Computed values

gaseous SiF3(hmds), name: (bis(trimethylsilyl)amino)trifluorosilane; B2GP-PLYP-D3(BJ)//ωB97X-D3(BJ) (remark: not checked against measurements; the ion is at best metastable); VDE of the anion: 2.15 eV
t-Hf0.5Zr0.5O2 (100) slab in vacuum (P42/nmc, 8 cation layers), (hkl) relative to a 3.6 Å × 3.6 Å × 5.2 Å cell, planes alternately Hf and Zr, 3 O → 2 N, 1 times per face per 37 Å² cell; r2SCAN+rVV10 (remark: not checked against measurements; it may have no barrier to the lower form; only metastable); mean Bader charge of the cations in cation layer 1 from the higher-vacuum-level face: 2.49 e; mean Bader charge of the cations in cation layer 2 from the higher-vacuum-level face: 2.54 e; mean Bader charge of the cations in cation layer 3 from the higher-vacuum-level face: 2.66 e; mean Bader charge of the cations in cation layer 4 from the higher-vacuum-level face: 2.68 e; mean Bader charge of the cations in cation layer 5 from the higher-vacuum-level face: 2.68 e; mean Bader charge of the cations in cation layer 6 from the higher-vacuum-level face: 2.65 e
wurtzite GaN (P63mc), In on Ga's site next to Mn on Ga's site, charge 0, spin 2, about Cs symmetry, nucleus: Ga with 4 N at 1.94 to 1.95 Å, 3.15 Å from the atom with the most spin, mean of 2 alike; DD-PBE0 on HSE06 geometries (remark: the isotropic part lacks core polarization); ⁶⁹Ga isotropic hyperfine coupling: 15.5 MHz; ⁶⁹Ga anisotropic hyperfine parameter b (A∥ = a + 2b): 0.92 MHz
reaction Si3H8* + F* → SiH3SiH2SiH2* + HF* on Si-terminated IrSi(011) (axes b < a < c) precovered with 5.1 F per nm², in-plane cell area 1.57 nm²; harmonic transition-state theory on optB88-vdW//rev-vdW-DF2 (remark: the same calculation in rev-vdW-DF2 missed its lab check on clean surfaces' barriers; an adsorbed state may be short-lived; it may split as it lands; the surface itself rearranges; the layer rearranges into a higher form than its reference, and a lower one may exist; the barrier may be too high, as the path starts above the reactants' lowest state; only an estimate, as no saddle converged; further bonds break past the saddle); log10 k_fwd (s⁻¹ per site, unit coverages) at 200 °C: -4.3; log10 k_fwd (s⁻¹ per site, unit coverages) at 300 °C: -1.5; log10 k_fwd (s⁻¹ per site, unit coverages) at 400 °C: 0.4
amorphous ZrF4, reaction Zr(NMe2)4* → Zr vacancy + Zr(NMe2)4(g) at a top Zr atom (originally bonded to 6 F), 1.39 nm² cell; r2SCAN+rVV10 (remark: not checked against measurements; a state may be metastable; one site of one small amorphous model); desorption energy of the etching product: 2.40 eV
monoclinic HfO2 (P21/c), Sr on Hf's site next to interstitial H, charge 0, spin 1/2, about C1 symmetry, nucleus: Hf with 7 O at 2.03 to 2.28 Å, 3.91 Å from the atom with the most spin; PBEsol on HSE06 geometries (remark: this charge is never the stable one; the isotropic part lacks core polarization); ¹⁷⁷Hf Fermi contact hyperfine interaction: 4.66 MHz; ¹⁷⁷Hf dipolar HFC A_dip (A∥ = A_iso + 2A_dip): 3.91 MHz
4H-SiC(000-1), with one H on each top C atom, after adsorbing 24.4 O per nm², reaction O(g) → O(surface), 0.98 nm² cell; r2SCAN+rVV10 (remark: this method missed its lab check on metals; a rebuilt layer, which a real surface needn't reach; on the hexagonally stacked one of this polytype's two terraces); avg. reaction energy, zero to current coverage: -5.97 eV
2H-phase MoSe2 (P63/mmc) with 1% Sb-for-Se substitution (dopant concentration 3.2×10²⁰ cm⁻³), layered bulk, neutral dopants in a periodic supercell, undoped r2SCAN+rVV10 lattice parameters, without SOC; TASK on r2SCAN+rVV10 geometries (remark: the same calculation in HSE06 missed its lab check); free-hole optical mass m_opt: 0.992 m₀; ħω_p: 0.670 eV
reaction MoI4(g) + SiHCl3(g) → Mo(SiCl3)I3(g) + HI(g); ωB97X-D3(BJ); newly formed Mo–Si bond distance in product 1: 2.43 Å; Mo–Si Mayer bond order in the first product (new bond): 1.00; Hirshfeld charge of Mo in the first product: 0.30 e; H-I distance (new bond, second product): 1.61 Å; Mayer bond order between the newly bonded H and I atoms in the second product: 0.99
gas-phase abstraction Si(CH3)3(N(CH3)2) + O → Si(CH3)3(N(CH2)(CH3)) + OH; transition-state theory with Eckart tunneling on ωB97M-V//ωB97X-D3(BJ) (remark: overstated, as the saddle lies below the reactants); log10(k∞/cm³ molecule⁻¹ s⁻¹) at 100 °C: -11.3; log10(k∞/cm³ molecule⁻¹ s⁻¹) at 200 °C: -11.4; log10(k∞/cm³ molecule⁻¹ s⁻¹) at 300 °C: -11.5; log10(k∞/cm³ molecule⁻¹ s⁻¹) at 400 °C: -11.5
PtAl2 intermetallic (Fm-3m, no. 225), CaF2 prototype, tensile axis ∥ [110], all other σij = 0; r²SCAN (remark: past the first instability in r2SCAN); lateral strain ε_lat normal to the plane containing the load axis and [001] at 17.5% longitudinal tensile strain: -3.3 %
monoclinic ZrO2 (P21/c), Ge on Zr's site next to Y on Zr's site, in its lowest form at each charge; DD-r2SCAN (remark: the pair may not be bound; its two charges lie on unlike sites or axes; not checked against measurements); charge-state transition level (1-/3-) referenced to the VBM: 4.57 eV; pressure coefficient of the (-1/-3) transition level relative to the valence band maximum: 49 meV/GPa; pressure coefficient of the (-1/-3) transition level relative to the conduction band, as depth below the CBM: -47 meV/GPa
polar orthorhombic (Pca21) Hf0.5Zr0.5O2 with Sr on 3.12% of the cation sites and compensating vacancies on 1.56% of the O sites, (001) film at -2% biaxial strain, one quasi-random Zr16Hf15SrO63 cell, uniform polarization reversal with the polar and spacer layers swapping roles; r2SCAN+rVV10 (remark: not checked against measurements); switching barrier Eb: 66.2 meV per formula unit; energy of the polarization-reversed state with respect to the starting state, for a fixed dopant arrangement: 28.0 meV per formula unit; ½ΔP on switching, c-axis component: 55.3 μC cm⁻²
Ir(111)-(2×2) with 0.25 ML of O in fcc sites, surface Ir atom (bonded to 9 Ir, and to Si of the adsorbate; 1.2 Å below the adsorbate-free surface's top heavy atom) beside reacted SiBr4 (split into Br2Si (on Ir and O) and 2 × Br (on Ir)), surface concentration Γ = 0.98 nm⁻²; r2SCAN on r2SCAN+rVV10 geometries (remark: other products may be lower); Q_Bader of Ir (ground state): -0.49 e; atoms-in-molecules (AIM) charge on Ir with the core vacancy present and its charge counted: -0.62 e
zircon-type ZrSiO4, H(i)-V(O) complex, charge 0, spin 1/2, about Cs symmetry, nucleus: Zr with 7 O at 2.09 to 2.30 Å and 1 H at 2.36 Å, 3.76 Å from the atom with the most spin; DD-PBE0 on HSE06 geometries (remark: hardly checked against measurements for such a metal; this charge is never the stable one; much of the isotropic part may be the PAW potential's error; the isotropic part is numerically unsure by about 3 MHz; the orbital term is left out, and may be large; the isotropic part lacks core polarization); isotropic ⁹¹Zr HFCC: 17.2 MHz
amorphous In-Ga-Zn oxide (In:Ga:Zn = 2:3:1), O atom (bonded to 2 In and 1 Ga; 3.15 Å from the defect) at an O vacancy (charge 0; the missing O was bonded to 2 In and 2 Ga; nearest metals Ga at 1.7 Å, In at 1.9 Å, Ga at 2.6 Å, In at 2.7 Å and Ga at 3.6 Å); LAK on r2SCAN geometries (remark: such values missed their lab check; a learned potential made the glass); ¹⁷O quadrupolar coupling constant C_Q: 4.48 MHz
4-atom Mg cluster on bare β-Si3N4(0001), unreacted adsorbed state; r2SCAN+rVV10 (remark: this method missed its lab check; an atom lies within the surface; the surface is metastable, as it has a lower form); energy change on going from the flat-lying to the heaped or upright form: 2.12 eV
the aqueous cleavage of the Si-C bond of Si(OH)3-C6H5 (a cluster model of a low-k film, as made or after a plasma) by acid hydrolysis with H3O⁺, 3 further explicit waters, etchant at 1 mol/L, direct path with no adduct; ωB97M-V/SMD//B3LYP-D4 (remark: this method missed its lab check; probably too high, as the hydronium must stay beside the bond); ΔG(separated reactants → reactant complex) at 25 °C: 22.7 kJ mol⁻¹; Gibbs energy at 25 °C of the hydrogen-transfer transition state TS1 with respect to the infinitely separated reactants: 129.8 kJ mol⁻¹; Gibbs free energy of the intermediate (bond intact) relative to the separated reactants at 25 °C: 84.9 kJ mol⁻¹; Gibbs energy of the second transition state relative to the separated reactants (Si-O forms and Si-C breaks, 25 °C): 100.8 kJ/mol; product-complex free energy at 25 °C, referenced to the free reactants: -60.9 kJ mol⁻¹
an O vacancy with added 2 H near the interface of SiO2 on Si0.75Ge0.25(110) strained to Si, 0.3 Å into the amorphous SiO2 from interface 1; HISS (remark: one site in one model; includes a wider rearrangement of the stack; not checked against measurements); E_bind(2 H) referenced to free atoms, positive for binding, q = -1 for both initial and final states: 3.95 eV; E_bind(2 H) referenced to free atoms, positive for binding, q = -2 for both initial and final states: 3.44 eV
hafnium boride (HfB2) (P6/mmm, no. 191), Ti(Hf) defect; optB86b-vdW on r2SCAN geometries (remark: not checked against measurements; may not be converged with the cell's size); defect formation energy of dissolved Ti, chemical potentials fixed by bulk Ti and bulk Hf: 0.10 eV
Br adsorbed on clean Si(111)-2×2 (adatom and rest-atom structure), 11.7 atoms/nm², surface area of 1.53 nm² per cell; r2SCAN+rVV10 (remark: a rebuilt layer, which a real surface needn't reach; this coverage is unstable against its neighbours, or a lower structure was missed; this method missed its lab check on level shifts); valence band maximum of the slab's upper half relative to vacuum: -5.83 eV; LUMO level of the upper half of the slab relative to vacuum: -4.68 eV
InAlP2 (P-4m2) with S on 6.25% of the P sites (1.4×10²¹ cm⁻³), ordered alloy, periodic array of neutral dopants, at the undoped r2SCAN lattice, no spin-orbit coupling; LAK on r2SCAN geometries (remark: the same calculation in HSE06 missed its lab check); conductivity effective mass along c (pristine host, rigid-band model, same electron density): 0.409 m₀; basal-plane (⊥ c) electron conductivity mass of the pristine host under equivalent rigid-band n-type doping: 0.542 m₀
amorphous multicomponent oxide with In, Ga and Zn cations in a mole ratio of 5:1:6, Zn atom (bonded to 4 O; 3.74 Å from the defect) at an O vacancy (charge 0; the missing O was bonded to 4 Zn; nearest metals Zn at 1.5 Å, Zn at 1.6 Å, Zn at 1.7 Å, Zn at 2.9 Å and Zn at 3.2 Å); HSE06 on r2SCAN geometries (remark: such values missed their lab check; a learned potential made the glass); ⁶⁷Zn quadrupole coupling constant (C_Q): 23.6 MHz
gas-phase oxidative addition of SiH2Cl2 to IrCl3 to form IrH(SiHCl2)Cl3; CCSD(T)//ωB97X-D3(BJ) (remark: the same calculation in ωB97M-V missed its lab check on transition metals' reaction enthalpies; a species has a lower, rearranged form; strong spin-orbit coupling is left out; a species is a high-lying triplet, not what would really form); molar reaction enthalpy ΔrH at T = 298 K: -107.2 kJ mol⁻¹